Computed values

Calculations on Ga2Se2Te in R3m with optPBE-vdW (remark: without LO-TO splitting) yield a maximum zone-center phonon frequency (no LO-TO splitting) of 218 cm^-1.